DFT results

Formula; Symmetry; Case; Theory; Computed band gap [eV]; experiment
AlIn4GaTe3Se3; -; sheet, +0.75% biaxial strain in its plane; r²SCAN; 1.8; -
CuPt-type InAlP2; -; -3.6% biaxial strain in the (0001) plane; GW (G0W0@PBEsol); 1.5; Al0.5In0.5P (alloy, F-43m): smallest direct gap = 2.61 eV (film, 6e+17 carriers per cm³, p-type cladding layer in laser structure, photoreflectance)
LiHS; Pmc2_1, No. 26; -3% uniaxial strain along [010], other dimensions held; HSE06@PBE; 4.6; -
Ti3SeS2; P-6m2; -1% uniaxial strain along [0001]; rSCAN; 0.0; -